crystal; space group; system; method; remark; result
monoclinic HfO2; P21/c; In on Hf's site next to a vacancy of O, charge 0, spin 1/2, on the O site with 3 Hf at a mean 2.08 Å, about C1 symmetry; DD-PBE0 on HSE06 geometries; this charge is never the stable one; "net spin on all the Hf atoms 0.26 electrons; net spin on all the In atoms 0.33 electrons; net spin on all the O atoms 0.42 electrons"
a-InGaZnO4 (low density, 4.75 g/cc); -; O atom (neighbours Ga at 1.79 Å (which has 4 O), Zn at 1.90 Å (4 O), Zn at 1.92 Å (4 O)), non-defective cell, melt-quench realization 4, spectrum broadened by 1 eV, photon energies calibrated using the experimental ZnO peak; r²SCAN with a full core hole; "such values missed their lab check; a learned potential made the glass"; "onset of the O K-edge absorption (where the cross-section reaches 0.25 Mb) 532.09 eV; centroid of the O K-edge absorption (over 528 to 548 eV) 538.84 eV; peak energy of the O K-edge absorption (1st of 3 peaks) 534.6 eV; peak energy of the O K-edge absorption (2nd of 3 peaks) 536.0 eV; peak energy of the O K-edge absorption (3rd of 3 peaks) 541.1 eV"